r²SCAN ΔSCF on r²SCAN+rVV10 geometries run on clean (001)-oriented monoclinic HfO2 surface, surface Hf atom (bonded to 4 O, and to O of the adsorbate; 0.8 Å below the adsorbate-free surface's top heavy atom) beside intact adsorbed acetylacetone (enol), coverage 0.95 × 10¹⁴ cm⁻² (remark: its lab check passed, but had no case like this; the surface is metastable, as it has a lower form; at best metastable, as a reacted form is lower; a bond of the surface opens; less sure for a transition metal in a compound) finished: Hf 4f7/2 core-level shift with respect to the substrate line = -0.25 eV, Hf 4f7/2 CLS in the initial-state approximation, relative to the substrate peak = -0.44 eV, final-state contribution to the Hf 4f7/2 core-level shift relative to the substrate peak = 0.19 eV